The (101) surface of TiSi2 (I4/mmm) was studied in r²SCAN, where its surface formation energy equals 1.3 J m-2.